{"compound": "thermal ALD of NiSi on Ni/Si-terminated NiSi(010) (axes b < a < c) from NiCp(NO), then SiHCl3, then H2", "system": "doses: 10 Pa for 2 s then 100 Pa for 10 s then 100 Pa for 10 s, with 5 s purges", "method": "a mean-field microkinetic model on optB88-vdW//rev-vdW-DF2 (worse than guessing on published processes)", "remark": "this model missed its lab check; growth from the precursor alone may be false; the model has no sink for the precursor's carbon, so any that stays limits growth; some by-products' volatility is assumed; saturation is unsure, as dense layers rebuild the surface; no growth of NiSi, with solid Si3N4 favoured; that may be false, as this functional puts deposition too far uphill; not yet steady", "net growth per cycle (GPC) of Ni at 200 °C [atoms/nm²]": 0.011, "net growth per cycle (GPC) of Si at 200 °C [atoms/nm²]": 0.00}
{"compound": "thermal ALD of Ni on Ni(111) from Ni(dmap)2, then chd", "system": "doses: 10 Pa for 2 s then 100 Pa for 10 s, with 5 s purges, chd: 1,3-cyclohexadiene, dmap: 1-dimethylamino-2-propoxide", "method": "a mean-field microkinetic model on rev-vdW-DF2 (worse than guessing on published processes)", "remark": "this model missed its lab check; may miss an oxide, with no Hubbard U; the model has no sink for the precursor's carbon, so any that stays limits growth; self-limited growth, with solid C favoured; the precursor alone deposits more if its residues can form a compound", "net growth per cycle (GPC) of Ni at 200 °C [atoms/nm²]": 0.76, "net growth per cycle (GPC) of Ni at 400 °C [atoms/nm²]": 3.3}